PBEsol predicts that Co on the Cu site in CuPt7 in Fm-3m, No. 225 (1 in 4) has a near-EF spin polarization of -10.38 %.
r2SCAN gives Rh substituting for Sr in Sr2SnO4 in P42/ncm (1 in 8) (remark: doubtful: differences from other cells or methods may come from unequal k-meshes, smearings or other settings) a largest on-site spin moment of 0.666 μ_B.
r2SCAN+rVV10+SOC predicts that a neutral Si vacancy (site 4 of 6) in Ge7Si6Sn in Cm, No. 8 (42-atom cell, from the pure elements) (remark: doubtful: it includes the strain energy of another functional's geometry) has a ΔEf of 2.83 eV.
v2-sregTM gives a (110)-cut slab of Ga2PdRu (about 9 Å thick, with Al for the outermost Ga) an electronic density of states near the Fermi level (within about 0.2 eV) of 0.428 states/eV per atom.
HSE12s predicts that Sr on the Ca site in Ag2BaCaZn2 in C2/m, No. 12 (1 in 4) has an electronic density of states near the Fermi level (within about 0.4 eV) of 0.595 states/eV per atom.
LDA predicts that the (010) surface of CaAgGe2 in P21/m (6.4 Å film) has a calculated band gap of 0.00 eV.
HSE06 gives a neutral P vacancy (site 2 of 6) in B2Ga2P3Sb in P1, No. 1 (32-atom cell) a calculated largest energy gap near the Fermi level of 0.225 eV and a calculated energy gap between occupied and unoccupied states of 0.000 eV.
r2SCAN predicts that Y substituting for In in L12 Pt3In in Pm-3m (1 in 8) has an electronic density of states near the Fermi level (within about 0.4 eV) of 0.661 states/eV per atom.